First-principles data

H-covered Si(110) with one adatom bound to each topmost Si, etch step (*Si)(*SiH)SiCl2 + HCl(g) → (*SiH)SiCl3 + *SiH (HCl breaking the Si-Si back bond; once the site has reacted with 1 HCl), lateral cell size: 1.25 nm² | transition-state theory on HSE06-D3(BJ)//r²SCAN+rVV10 with a ωB97M-V cluster correction (remark: r2SCAN+rVV10 missed its lab check on barriers) | log10 of the reaction rate per free site in s⁻¹ from the gas phase at 1 Torr and 25 °C -26.2 | log10 of the reaction rate per free site in s⁻¹ from the gas phase at 1 Torr and 250 °C -13.7 | log10 of the reaction rate per free site in s⁻¹ from the gas phase at 1 Torr and 600 °C -7.0 | log₁₀ of the surface reaction rate constant k (s⁻¹) from the adsorbed state at 25 °C -20.5 | log₁₀ of the surface reaction rate constant k (s⁻¹) from the adsorbed state at 250 °C -6.7
α-cristobalite SiO2(101) with 4.9 Q3 silanols per nm², etch step (*O)3Si(OH) + SF4(g) → (*O)3SiF + SF3(OH)(g) (SF4 replacing OH), in-plane supercell area: 1.63 nm2 | transition-state theory on HSE06-D3(BJ)//r²SCAN+rVV10 (remark: r2SCAN+rVV10 missed its lab check on barriers) | log10 of the reaction rate per free site (s⁻¹) from the gas at 1 Torr and 25 °C -10.8 | log10 of the reaction rate per free site (s⁻¹) from the gas at 1 Torr and 250 °C -6.1 | log10 of the reaction rate per free site (s⁻¹) from the gas at 1 Torr and 600 °C -3.4 | log10 k (k in s⁻¹) at 25 °C, starting from the adsorbed state -6.7 | log10 k (k in s⁻¹) at 250 °C, starting from the adsorbed state 0.8 | log10 k (k in s⁻¹) at 600 °C, starting from the adsorbed state 4.8